{"formula": "defect complex of an oxygen vacancy and an added nitrogen atom near the a-ZrO2/a-Al2O3 heterointerface", "case": "0.1 Å deep in a-Al2O3, measured from interface 1", "xc": "HISS", "remark": "one site in one model; a metastable level in HSE06; a nearby site is lower; a lower state of another sort isn't counted; includes a wider rearrangement of the stack; an unsure charge correction; the same calculation in HSE06 missed its lab check", "Fermi level above the amorphous ZrO2 VBM at which charge states +4 and +3 have equal formation energy [eV]": 1.96}